{"formula": "Os3Pd4", "sg": "C2/m", "case": "on the lattice of Fe3Pd4", "xc": "PET-OMat-S (machine-learned potential)", "bulk modulus [GPa]": 307}
{"formula": "ordered BaSn0.5Ge0.5O3", "sg": "P4/mmm", "xc": "MACE-MPA-0 (machine-learned potential)", "bulk modulus [GPa]": 136}
{"formula": "MnNi2InN", "sg": "P4/mmm", "xc": "MACE-MPA-0 (machine-learned potential)", "bulk modulus [GPa]": 148}
{"formula": "CaTiIrGa", "sg": "F-43m", "xc": "PET-OMAD-S (machine-learned potential)", "bulk modulus [GPa]": 121}
{"formula": "ThSnS3", "sg": "P21/m", "xc": "MACE-MPA-0 (machine-learned potential)", "bulk modulus [GPa]": 43}
{"formula": "Ir2NiSn", "sg": "P4/mmm", "xc": "r2SCAN", "bulk modulus [GPa]": 249}
{"formula": "W2CoNiAl4", "sg": "P4mm", "xc": "PBEsol", "bulk modulus [GPa]": 195}
{"formula": "CdCr2TiO6", "sg": "R3", "xc": "r2SCAN", "bulk modulus [GPa]": 204}